HSE06@PBE gives ZnGa6SiN8 in P-42m, #111 (+2.4% shear, axes [110] and [001]) a computed lowest direct bandgap of 3.091 eV.
WC gives Ga6AlP4As3 in R3m, #160 a computed lowest direct bandgap of 0.964 eV.
HSE06 gives GeSi2 in P-3m1, #164 (ε_biax = -3.6% in the (0001) plane) a computed lowest direct bandgap of 1.725 eV.
PBE+D4 gives CdZn2O3 in Imm2, #44 (+1.5% (100) biaxial strain, out-of-plane dimension fixed) (remark: doubtful: the gap is so narrow that the bands may be crossed or inverted) a computed lowest direct bandgap of 0.104 eV.
HSE06@PBE predicts that InAl3PAs3 in Pm, #6 has a computed lowest direct bandgap of 1.951 eV.
rev-vdW-DF2 predicts that Ge2As2Te5 in P-3m1 has a computed lowest direct bandgap of 0.421 eV.
PBEsol predicts that Sc2PbSnO6 in R3, #146 (+4.5% shear, axes [1-100] and [11-20]) has a computed lowest direct bandgap of 2.277 eV.
HSE06 predicts that GaAlN2 in P3m1 (-1% biaxial strain in the (0001) plane) has a computed lowest direct bandgap of 4.191 eV.
PBEsol predicts that lanthanum dititanate in Cmc21, #36 (ε_biax = -1% in the (010) plane) has a computed lowest direct bandgap of 2.881 eV. When unstrained La2Ti2O7 (monoclinic perovskite, P21) is measured, the band gap is 3.8 eV.
HSE06@PBE predicts that Cs2PbSe3 in C2/m, #12 has a computed lowest direct bandgap of 1.701 eV.
WC gives Mo2SSe2Te in P3m1 a computed lowest direct bandgap of 0.736 eV.
r²SCAN gives stannic oxide in Fddd, #70 a computed lowest direct bandgap of 2.659 eV. Experimentally, SnO2 (P42/mnm) has a band gap of 3.6 eV (bulk).